{"formula": "clean monoclinic HfO2(001) slab", "case": "surface Hf atom (bonded to 4 O, and to 2 C of the adsorbate; 0.8 Å below the adsorbate-free surface's top heavy atom) beside intact adsorbed RuCp2, at a coverage of 0.95/nm²", "xc": "r²SCAN on r²SCAN+rVV10 geometries", "remark": "the surface is metastable, as it has a lower form; a bond of the surface opens", "Bader charge of Hf (ground state) [e]": 2.51}